Simulation summary

CdSnO₃, thin (0001)-oriented layer, about 15 Å thick (on the ordered crystal's own axes), with Mg for the outermost Cd | HSE06@PBE | conduction band minimum below the vacuum level 4.1 eV
monoclinic Ag₂AlGaAs₂I₂(100) in C2, 9.2 Å film | PBEsol+D3 | conduction band minimum below the vacuum level 4.1 eV
trigonal SrGeTeS₆(11-20) in P312, 6.3 Å film | DFT-PBEsol (remark: doubtful: the cells may differ in a second way, such as a distortion that only some of them made, so their differences needn't come from the stated change) | conduction band minimum below the vacuum level 4.6 eV
BN, nanosheet | optB86b-vdW | conduction band minimum below the vacuum level 1.7 eV
W₄Te₅Se₃, nanosheet | DFT-PBEsol (remark: doubtful) | conduction band minimum below the vacuum level 3.4 eV
Ga₂Al₂P₃Cl₃, thin (100)-oriented layer, about 10 Å thick (on the ordered crystal's own axes), with Sb for the outermost P | LAK | conduction band minimum below the vacuum level 3.5 eV
monoclinic MoSSe in Cm, nanosheet, 1 layer | r2SCAN+D3(BJ) (remark: doubtful) | conduction band minimum below the vacuum level 4.0 eV
tetragonal Li₃PS₄(100) in I-42m, 5.5 Å film | DFT-r2SCAN | conduction band minimum below the vacuum level 2.8 eV
GaP(110), 5.8 Å film | PBE+D3(BJ) | conduction band minimum below the vacuum level 5.0 eV; vs expt.: electron affinity 3.45 eV (single crystal, (110) face, cleaved surface, approximate preliminary value, photoemission)
4H-Ge(0001), 20.0 Å film, hydrogen-capped | DFT-PBEsol | conduction band minimum below the vacuum level 4.2 eV
orthorhombic CdHgZnTe₃(100) in Imm2, 9.0 Å film | HSE06@PBE | conduction band minimum below the vacuum level 3.6 eV
orthorhombic Si₂P₂O(010) in Cmc2₁, 9.5 Å film | PBE0@PBE | conduction band minimum below the vacuum level 3.5 eV